compound; space group; case; functional; remark; formation energy [eV]
Pb2HfTiO6; Cm; neutral Pb vacancy (site 2 of 2), 30-atom cell, from the pure elements; BLYP; doubtful: it includes the strain energy of another functional's geometry; 4.06
YNi2GeP; I4mm; neutral Y on the Ni site, 25-atom host supercell, chemical potentials taken from the elemental phases; HSE06 hybrid DFT; doubtful: it includes the strain energy of another functional's geometry; 2.48
Ba6NO3F2; C2/m; neutral missing O atom (site 1 of 2), 36-atom host supercell, chemical potentials taken from the elemental phases; r2SCAN+D4; -; 6.49
Zr4NbCN4; Cm; neutral N self-interstitial, 30-atom host supercell, chemical potentials taken from the elemental phases; DFT (PBEsol); -; 2.43
Cu7BiO12; Im-3; neutral H interstitial, 40-atom host supercell, chemical potentials taken from the elemental phases; r2SCAN+D3(BJ); -; -0.87
Zn2BiSbO6; R-3; neutral missing Zn atom, 40-atom host supercell, chemical potentials taken from the elemental phases; r2SCAN+D3(BJ)-ATM; -; 4.86
La4Ag2O; I4/mmm; neutral H interstitial, 35-atom cell, from the pure elements; WC; doubtful: it includes the strain energy of another functional's geometry; -0.75
ordered Si0.5Ge0.5; P3m1; neutral Ge on the Si site, supercell size: 36 atoms, chemical potential limit: Si-rich; PET-OMat-S (machine-learned potential); -; -0.06